Simulation summary

Task: estimate the HSE06 result for monoclinic TlUBr₄ (C2/c).
Answer: theoretical minimum vertical gap between the valence and conduction bands 0.20 eV

Task: estimate the r2SCAN result for rhombohedral Rb₆PaO₆ (R3̄).
Answer: average Rb Bader charge 0.81 e, average Pa Bader charge 2.85 e and average O Bader charge -1.29 e